AsP3 [R3], neutral H interstitial, 36-atom cell, As-rich by HSE06 hybrid DFT (remark: doubtful: it includes the strain energy of another functional's geometry) → formation enthalpy 1.13 eV
Mg15Sc [P-6m2], neutral hydrogen interstitial, 48-site supercell, μ_Sc at the Sc-rich limit by SCAN+rVV10 (remark: doubtful: it includes the strain energy of another functional's geometry) → formation enthalpy -0.33 eV
Ba2GeTe2F2 [P-4m2], neutral barium vacancy defect, supercell size: 28 atoms, reference: pure elements by HSE06 hybrid DFT (remark: doubtful: it includes the strain energy of another functional's geometry) → formation enthalpy 4.51 eV
In3Ga2AlAs6 [Pm], neutral interstitial gallium, supercell size: 24 atoms, reference: pure elements by PBEsol+D3 (remark: doubtful: it includes the strain energy of another functional's geometry) → formation enthalpy 1.75 eV
YScGa2N4 [P2/m], neutral nitrogen vacancy defect (next to 3 Ga, 1 Sc and 2 Y), supercell size: 32 atoms, reference: pure elements by MS-B86bl (remark: doubtful: it includes the strain energy of another functional's geometry) → formation enthalpy 2.55 eV
AgRhF5 [C2/c], neutral F vacancy (site 1 of 3), 28-atom cell, from the pure elements by HSE06 hybrid DFT (remark: doubtful: it includes the strain energy of another functional's geometry) → formation enthalpy 3.20 eV
Ba2Au4Ga3Sn [P-4m2], neutral gallium vacancy defect (4-fold site), supercell size: 30 atoms, reference: pure elements by r2SCAN+SOC (remark: doubtful: it includes the strain energy of another functional's geometry) → formation enthalpy 0.47 eV
Ga5AlP5As [P3m1], neutral arsenic antisite on the gallium site (site 3 of 5), supercell size: 48 atoms, reference: pure elements by r2SCAN meta-GGA → formation enthalpy 2.59 eV
cubic Laves phase PuPt2, neutral plutonium vacancy defect, 24-site supercell, μ_Pt at the Pt-rich limit by DFT (PBEsol) → formation enthalpy 0.21 eV
AgCu6In [P-6m2], neutral hydrogen interstitial, supercell size: 24 atoms, reference: pure elements by HSE06 hybrid DFT (remark: doubtful: it includes the strain energy of another functional's geometry) → formation enthalpy 0.38 eV
ordered In0.375Ga0.375Al0.25N [Pm], neutral indium antisite on the gallium site (site 3 of 3), supercell size: 32 atoms, reference: pure elements by r2SCAN+D3(BJ)-ATM (remark: doubtful: it includes the strain energy of another functional's geometry) → formation enthalpy 1.11 eV
ScIn2Hf4N7 [C2/m], neutral indium vacancy defect, supercell size: 28 atoms, reference: pure elements by MACE-MPA-0 (machine-learned potential) → formation enthalpy -3.17 eV
In3Ga3As4Sb2 [Pm], neutral In vacancy (site 3 of 3), 24-atom cell, from the pure elements by r2SCAN+D3(BJ)-ATM (remark: doubtful) → formation enthalpy 2.41 eV
Pb2TeO5 [P-1], neutral tellurium antisite on the lead site (site 2 of 2), supercell size: 32 atoms, reference: pure elements by r2SCAN meta-GGA → formation enthalpy 0.35 eV
Sc2Te [I4/mmm], neutral H interstitial, 30-atom cell, Sc-rich by DFT (PBEsol) → formation enthalpy -0.92 eV
CaCu2Al [P63/mmc], neutral Ca-on-Al antisite, 32-atom cell, from the pure elements by SevenNet-l3i5 (machine-learned potential) → formation enthalpy 1.92 eV
Hf3Ti7Ga3Sb3 [P-62m], neutral antimony antisite on the hafnium site, supercell size: 32 atoms, reference: pure elements by PET-OMAD-S (machine-learned potential) → formation enthalpy 2.02 eV
CaP2O4H4 [C2/c], neutral O vacancy (2-fold site), 44-atom cell, from the pure elements by r2SCAN+D3(BJ) → formation enthalpy 4.33 eV
Sc2NO [R-3m], neutral oxygen vacancy defect, supercell size: 28 atoms, reference: pure elements by DFT (PBEsol) → formation enthalpy 6.29 eV
Cs2AgAs [Cmcm], neutral interstitial cesium, supercell size: 32 atoms, reference: pure elements by HSE06 hybrid DFT (remark: doubtful: it includes the strain energy of another functional's geometry) → formation enthalpy 2.83 eV
ordered Sr1.5Ca0.5Zn [P4/mmm], neutral nitrogen interstitial, supercell size: 24 atoms, reference: pure elements by r2SCAN meta-GGA → formation enthalpy -2.07 eV
In5AlAs3Sb3 [Pm], neutral indium vacancy defect (site 1 of 5), supercell size: 24 atoms, reference: pure elements by DFT (PBEsol) (remark: doubtful) → formation enthalpy 2.35 eV
Ba2Pd6BSb [C2/m], neutral boron antisite on the palladium site, supercell size: 30 atoms, reference: pure elements by HSE06 hybrid DFT (remark: doubtful: it includes the strain energy of another functional's geometry) → formation enthalpy 2.09 eV
NaCu4S4 [P-3m1], neutral S-on-Cu antisite (3-fold site), 36-atom cell, from the pure elements by r2SCAN meta-GGA → formation enthalpy 2.31 eV
TlAsTe2 [R3m], neutral Te-on-Tl antisite, 28-atom cell, from the pure elements by DFT (PBEsol) → formation enthalpy 0.95 eV
ordered Zn2Sn0.5Ge0.5O4 [C2/m], neutral tin antisite on the zinc site (6-fold site), supercell size: 28 atoms, reference: pure elements by r2SCAN+D3(BJ)-ATM → formation enthalpy 3.20 eV
ordered In0.5Al0.5P0.625Sb0.375 [Pm], neutral aluminum vacancy defect (site 1 of 4), supercell size: 64 atoms, reference: pure elements by AM05 (remark: doubtful: it includes the strain energy of another functional's geometry) → formation enthalpy 2.77 eV
GaAl6P2As5 [R3m], neutral As vacancy (site 1 of 5), 42-atom cell, from the pure elements by r2SCAN+D3(BJ) (remark: doubtful: it includes the strain energy of another functional's geometry) → formation enthalpy 4.05 eV
Ti2MoAl5 [P4/mmm], neutral molybdenum vacancy defect, supercell size: 32 atoms, reference: pure elements by DFT-LDA (remark: doubtful: it includes the strain energy of another functional's geometry) → formation enthalpy 0.70 eV
Ir5RhAl6 [Cmmm], neutral N interstitial, 36-atom cell, from the pure elements by PET-OMAD-S (machine-learned potential) (remark: doubtful) → formation enthalpy 3.16 eV
Be12Pd [I4/mmm], neutral beryllium vacancy defect (site 2 of 3), 52-site supercell, μ_Be at the Be-rich limit by HSE06 hybrid DFT (remark: doubtful: it includes the strain energy of another functional's geometry) → formation enthalpy 0.35 eV
Tl2ZnI4 [P21], neutral iodine vacancy defect (site 2 of 4), supercell size: 28 atoms, reference: pure elements by r2SCAN+rVV10+SOC (remark: doubtful: it includes the strain energy of another functional's geometry) → formation enthalpy 3.58 eV